First-principles data

Crystal	Space group	Case	Theory	Remark	Highest zone-center phonon [cm⁻¹]
La₅Al	#65	-	PET-OMat-S (machine-learned potential)	without LO-TO splitting	156
CsKH2Br4	I422	on the lattice of CsKH2Cl4	GGA-PBEsol	doubtful: two programs disagree under PBEsol; without LO-TO splitting	1101